DFT results

Calculations on the point defect Asᵢ in B3 AlP with DFT (r2SCAN) (remark: the spin is unsure; a lower state may be missing) yield a unpaired electrons (charge +1) of 0.0, a unpaired electrons (charge 0) of 1, a unpaired electrons (charge -1) of 0.0 and a local moment on the As atom (charge 0, in its PAW sphere) of 0.19 μB.
With r2SCAN+rVV10, we obtain for Fe on In's site in zinc-blende InSb (space group F-43m) a unpaired electrons (charge 0) of 5 and a local moment on the Fe atom (charge 0, in its PAW sphere) of 3.49 μB.